{"formula": "adsorbed SiCl4 → adsorbed SiCl3 + adsorbed Cl on Ni/Si-terminated NiSi(111) bearing 0.6 iPr-dad ligands per nm²", "case": "1.54 nm² cell, iPr-dad: 1,4-diisopropyl-1,4-diazabutadiene", "xc": "RPBE//rev-vdW-DF2", "remark": "the saddle is mainly another motion than the bond's breaking", "ETS − E(gas-phase reactant) [eV]": 0.95}
{"formula": "amorphous GeSe", "case": "one He atom, at one cell's lowest site, centred 2.89 Å from the nearest atom of the undisturbed glass, closest contact He to Se 2.93 Å, at rest", "xc": "r2SCAN+rVV10", "remark": "a learned potential made the glass", "net Bader charge of the helium atom [e]": -0.03, "maximum displacement d_max of any glass atom [angstrom]": 0.06, "glass deformation energy E_def [eV]": 0.01}
{"formula": "the aqueous cleavage of the Ge-Ge bond of Ge(OH)F2-GeH3 (a cluster model of germanium) by water", "case": "3 further explicit waters, in pure water, an alternative to the lowest path found, direct path with no adduct", "xc": "ωB97M-V/C-PCM//B3LYP-D4", "remark": "this method missed its lab check; ωB97M-V's barriers for Ge and SiGe are far above those from measured etch rates", "Gibbs free energy of activation ΔG‡ at 25 °C for the greatest climb from the reactants or any previously reached minimum [kJ/mol]": 180.2}
{"formula": "the reaction Al(CH3)2Cl* → Al(CH3)Cl* + CH3* on Al-terminated RuAl(100) precovered with 2.5 acac per nm²", "case": "1.61 nm² cell, acac: acetylacetonate", "xc": "harmonic transition-state theory on RPBE//rev-vdW-DF2", "remark": "the saddle has no imaginary mode on a rigid slab; may be too fast, as any rise to the separated fragments isn't counted", "log10 kf(200 °C) in s⁻¹": -0.8, "log10 kf(300 °C) in s⁻¹": 1.4, "log10 kf(400 °C) in s⁻¹": 2.9}
{"formula": "vacancy-compensated Sc-doped Hf0.75Zr0.25O2 in the antipolar Pbca structure, 12.5% Sc on cation sites, 3.12% V_O on O sites", "case": "σ = 0, single SQS configuration, Hf21Zr7Sc4O62", "xc": "DFT (PBEsol)", "remark": "not checked against measurements", "E − E_Pca2_1 [meV per formula unit]": -4.6}
{"formula": "amorphous SiO2 with one OH group per six Si atoms (Si36O75H6 model)", "case": "reaction Si-OH + CH3OH → Si-OCH3 + H2O of one molecule with one Si-OH bond, local environment of one typical 1.61 Å bond: 4 O around the attacked Si, 1 H and 1 Si on the leaving O, whose remaining bond makes 122° with that bond", "xc": "r2SCAN+rVV10", "remark": "the glass is a bond-switching model", "ZPE correction to the energy of the reactant complex (relative to the isolated molecule and pristine glass) [eV]": 0.10, "zero-point vibrational energy correction to ΔE_rxn (from the separated molecule and glass, by-product taken out to the gas phase) [eV]": -0.01}
{"formula": "(100) HfF4 with one additional HfF4 unit", "case": "reaction Hf* + 4 F* + HNMe2(g) → HfF3(NMe2)(g) + HF(g) at the added Hf atom (originally bonded to 6 F), 1.52 nm² supercell", "xc": "RPBE//r2SCAN+rVV10", "remark": "r2SCAN+rVV10 missed its lab check on which materials etch", "ΔE_overall per atom removed [eV]": 1.05}
{"formula": "zincblende indium phosphide", "sg": "F-43m", "case": "Sn substitutional on In neighboring a Be substitutional on In, q = 0, point group Cs", "xc": "HSE06 at r2SCAN's lattice", "average distance between the defect Be and its 4 neighbouring P atoms in a supercell of 64 lattice sites sampled at a single k-point [angstrom]": 2.278}
{"formula": "the gas-phase silylation SiH2I2 + SiHCl3 → SiHI2SiCl3 + H2", "xc": "transition-state theory with Eckart tunneling on ωB97M-V//ωB97X-D3(BJ)", "remark": "not checked against measurements", "log10 of the high-pressure-limit rate constant (cm³ molecule⁻¹ s⁻¹) at 100 °C": -53.2, "log10 of the high-pressure-limit rate constant (cm³ molecule⁻¹ s⁻¹) at 200 °C": -45.1, "log10 of the high-pressure-limit rate constant (cm³ molecule⁻¹ s⁻¹) at 300 °C": -39.8, "log10 of the high-pressure-limit rate constant (cm³ molecule⁻¹ s⁻¹) at 400 °C": -36.1}
{"formula": "CO adsorbed on Pt(111)-(2×2)-O with 0.25 ML O in fcc hollows", "case": "adsorbed as the whole molecule, 0.94 per square nanometre", "xc": "rev-vdW-DF2", "remark": "at best metastable, as a reacted form is lower in r2SCAN+rVV10; a bond of the surface opens", "minimum C-O distance between adsorbate C and surface O [angstrom]": 1.29}
{"formula": "ferroelectric orthorhombic hafnia", "case": "In substitutional on Hf, μ_tot(q = 0) = 1 μB, μ_tot(q = -1) = 0 μB", "xc": "HISS + one-dimensional multiphonon theory with HSE06 coupling", "remark": "the same atoms are lower as another defect; near or past the s-wave limit, so it only shows fast capture; such values missed their lab check badly, and real capture can be far faster", "direct NMP hole capture cross section, 300 K, charge state -1 [cm²]": 3.5e-13}
{"formula": "bulk solid phase of ZrF4", "sg": "C2/c", "case": "etch reaction ZrF4(s) + Hacnac(g) → ZrF3(acnac)(g) + HF(g) (acnac = 4-iminopent-2-en-2-olate)", "xc": "RPBE//r2SCAN+rVV10", "remark": "only r2SCAN+rVV10 has a lab check's verdict", "ΔE_overall per atom removed [eV]": 0.57}
{"formula": "bare (100)-oriented germanium surface with asymmetric dimers in a primitive (2×2) pattern", "case": "surface Ge atom (bonded to 3 Ge, and to S of the adsorbate; 0.5 Å below the adsorbate-free surface's top heavy atom) beside the adsorbed product of the step H2S → SH* + H* (H2S dissociates at a bond to H), adsorption density 0.78 nm⁻²", "xc": "r2SCAN on r2SCAN+rVV10 geometries", "remark": "the product may have lower forms", "net Bader charge of the germanium atom in the ground state [e]": 0.34, "Bader charge of Ge with the core hole (hole charge included) [e]": 0.03}
{"formula": "amorphous Ga2O3", "case": "Ga atom (bonded to 4 O; 3.37 Å from the defect) at interstitial H (charge -1; as H on metal; nearest metals Ga at 1.5 Å, Ga at 2.6 Å, Ga at 3.4 Å, Ga at 3.4 Å and Ga at 3.5 Å)", "xc": "r2SCAN meta-GGA", "remark": "not checked against measurements; a learned potential made the glass; usually not the lowest form at this charge; without the cell's charged background, about 0.2 eV higher per unit of positive charge; with the core hole its sign may differ", "Ga 1s binding energy shift in the initial-state approximation, relative to the Ga mean in the pristine film [eV]": -0.62, "change in the atom's initial-state Ga 1s binding energy on introducing the defect [eV]": -0.03}
{"formula": "adsorbed CH3CH2CH2 on the Al-terminated ZrAl3(110) slab in the D0₂₃ structure", "xc": "optB88-vdW//rev-vdW-DF2", "remark": "the same calculation in rev-vdW-DF2 missed its lab check", "ΔEf [CH4(g)/H2(g) reference] [eV]": 1.43}
{"formula": "BAs (F-43m) with Mg on 1.56% of the B sites (5.7×10²⁰ cm⁻³)", "case": "periodic array of neutral dopants, at the undoped r2SCAN lattice, no spin-orbit coupling", "xc": "HSE06 on r2SCAN geometries", "remark": "not checked against measurements", "EV − EF (undoped host with the same number of holes in jellium) [eV]": 0.253}
{"formula": "hydroxylated wurtzite ZnO(0001) (5.6 bridging OH/nm²)", "case": "Ga atom (in Cl2Ga; bonded to 2 Cl, and to 2 O of the surface) of the adsorbed product of the step O-H* + GaCl3 → O-GaCl2* + HCl, adsorption density 0.92 nm⁻²", "xc": "PBEsol ΔSCF on r2SCAN+rVV10 geometries", "remark": "its lab check passed, but had no case like this; the slab has an unscreened polarization field; the slab's own field lowers the top's lines by roughly 0.2 eV against the substrate's; its calibration, in a metal, may not carry over; the product may have lower forms", "Ga 2p3/2 binding energy (referenced to the vacuum level of the adsorbate-free surface, calibrated to one measured line) [eV]": 1120.93}
{"formula": "amorphous Nb2O5", "case": "reaction Nb-O + H2S → Nb-SH + H-O of one molecule with one Nb-O bond, at one 2.01 Å bond picked as typical, with the attacked Nb bonded to 5 O, and the leaving O to 2 Nb at an angle of 141° to the bond", "xc": "r2SCAN+rVV10", "remark": "not checked against measurements; a learned potential made the glass; other bonds change too; the search is unsure in glasses with a metal", "encounter complex energy relative to the infinitely separated molecule and glass [eV]": -0.06}
{"formula": "wurtzite gallium nitride", "sg": "P6_3mc", "case": "interstitial O atom, neutral charge state", "xc": "r2SCAN + T-matrix", "remark": "not checked against measurements; rough, as an atom is too loosely held to be harmonic", "lowest resonance frequency in phonon scattering from the phase shifts, including broad resonances [THz]": 2.9}
{"formula": "GaN (space group P6_3mc) doped with 6.1×10²⁰ cm⁻³ of Zr replacing 1.39% of the Ga atoms", "case": "periodic neutral impurities, r2SCAN lattice of the undoped host, spin-orbit coupling neglected", "xc": "LAK on r2SCAN geometries", "remark": "not checked against measurements", "free-electron-to-donor ratio n/ND": 1}
{"formula": "N-decorated O vacancy near the interface of amorphous SiO2 on amorphous InGaZnO4", "case": "2.2 Å from interface 1 on the amorphous InGaZnO4 side", "xc": "r2SCAN meta-GGA", "remark": "one site in one model; a metastable level in HSE06; the glass itself may hold the carrier; the passivant doesn't stay bonded at the defect; the defect moves or rebonds away from this site; a nearby site is lower; a lower state of another sort isn't counted; includes a wider rearrangement of the stack; an unsure charge correction; the same calculation in HSE06 missed its lab check", "+5/+4 trap level above the valence band edge of amorphous InGaZnO4 [eV]": 1.02}
{"formula": "diamond(111):H with one H bonded to every top-layer C", "case": "C atom (in C6H18HfN3; bonded to 3 H and N; one of 6 alike) of the adsorbed product of the step C-H* + Hf(NMe2)4 → C-Hf(NMe2)3* + HNMe2, adsorption density 1.14 nm⁻²", "xc": "r2SCAN+rVV10", "remark": "the product may have lower forms", "smallest bond length d(C–H) [angstrom]": 1.09, "largest bonded C–H distance [angstrom]": 1.10, "C-N bond distance [angstrom]": 1.45, "height above the topmost non-hydrogen atom of the adsorbate-free surface [angstrom]": 4.1}
{"formula": "wurtzite aluminum nitride", "case": "Be substitutional on Al, μ_tot(q = 0) = 1 μB, μ_tot(q = -1) = 0 μB", "xc": "DD-r2SCAN + one-dimensional multiphonon theory with HSE06 coupling", "remark": "from an extrapolated curve; near or past the s-wave limit, so it only shows fast capture; such values missed their lab check badly, and real capture can be far faster", "direct NMP hole capture cross section, 300 K, charge state -1 [cm²]": 1.3e-12}
{"formula": "C-site B complexed with H in the vicinity of the interface between SiO2 and basal-plane 4H-SiC", "case": "in the 4H-SiC, 3.8 Å away from interface 1 with SiO2, Si face (0001)", "xc": "r2SCAN meta-GGA", "remark": "one site in one model; shallow levels aren't counted; the passivant doesn't stay bonded at the defect", "trap charge state in equilibrium with EF at Ev of 4H-SiC [e]": 0.00, "equilibrium defect charge with EF aligned to the bottom of the conduction band of 4H-SiC [e]": -2}